formula  system  functional  remark  energy with respect to surface-adsorbed H [eV]
hydrogen interstitial in the subsurface region of tetragonal MoSi₂(112) (Si-terminated)  least strongly bound atom of the H adlayer (9.7 nm⁻², 8 per cell), lowest-energy site at a depth of up to 2.15 Å, other adatoms remaining on the surface  rev-vdW-DF2  this method missed its lab check on pure metals  1.06
hydrogen interstitial in the subsurface region of W(110)  least strongly bound atom of the H adlayer (15.8 nm⁻², 9 per cell), lowest-energy site at a depth of up to 2.15 Å, other adatoms remaining on the surface  BEEF-vdW on rescaled rev-vdW-DF2 geometries  the same calculation in rev-vdW-DF2 missed its lab check on pure metals; metastable, as a structure with another adatom moved lies lower  1.21
interstitial hydrogen just below the silicon-terminated (011) surface of PtSi  axes b < a < c, 1.3 H atoms/nm², most stable site up to 2.37 Å deep  BEEF-vdW on rescaled rev-vdW-DF2 geometries  the same calculation in rev-vdW-DF2 missed its lab check on pure metals; a host atom moved far off its site; reference state: run without spin, though it may be magnetic  1.65
subsurface interstitial H under the Co/Si-terminated CoSi(100) surface  the most weakly bound atom of an adsorbed layer of 10.3 H atoms/nm² (8 per cell), with the others left on the surface, most stable site 2.15 to 4.3 Å deep  rev-vdW-DF2  this method missed its lab check on pure metals; metastable, as a structure with two adatoms bonded lies lower; reference state: metastable, as a structure with two adatoms bonded lies lower  1.08
interstitial hydrogen just below the silicon-terminated (111) surface of NiSi₂  least strongly bound atom of the H adlayer (9.8 nm⁻², 5 per cell), lowest-energy site at a depth of up to 2.58 Å, other adatoms remaining on the surface  BEEF-vdW on rescaled rev-vdW-DF2 geometries  the same calculation in rev-vdW-DF2 missed its lab check on pure metals  1.06
interstitial hydrogen just below the silicon-terminated (111) surface of C54-phase TiSi₂  axes a < b < c, the most weakly bound atom of an adsorbed layer of 10.3 H atoms/nm² (7 per cell), with the others left on the surface, most stable site up to 2.15 Å deep  rev-vdW-DF2  this method missed its lab check on pure metals; the clean surface is partly reconstructed; the layer reconstructs the surface, and other reconstructions may be lower  0.65
hydrogen interstitial in the subsurface region of Ru(0001)  least strongly bound atom of the H adlayer (15.7 nm⁻², 9 per cell), lowest-energy site at a depth of up to 2.15 Å, other adatoms remaining on the surface  RPBE on rescaled rev-vdW-DF2 geometries  the same calculation in rev-vdW-DF2 missed its lab check on pure metals  0.82
interstitial H in the subsurface of Al/Ir-terminated IrAl(110)  least strongly bound atom of the H adlayer (9.8 nm⁻², 5 per cell), lowest-energy site at a depth of up to 2.15 Å, other adatoms remaining on the surface  RPBE on rescaled rev-vdW-DF2 geometries  the same calculation in rev-vdW-DF2 missed its lab check on pure metals  1.26
hydrogen interstitial in the subsurface region of Mo(110)  H adlayer at 10.7 at./nm² (6 at./cell), most weakly held atom buried at its energetically preferred site 2.15–4.3 Å down, rest of the layer still on the surface  BEEF-vdW on rescaled rev-vdW-DF2 geometries  the same calculation in rev-vdW-DF2 missed its lab check on pure metals  1.25
hydrogen interstitial in the subsurface region of Ir(111)  H adlayer at 15.5 at./nm² (9 at./cell), most weakly held atom buried at its energetically preferred site 2.15–4.3 Å down, rest of the layer still on the surface  rev-vdW-DF2  this method missed its lab check on pure metals  1.34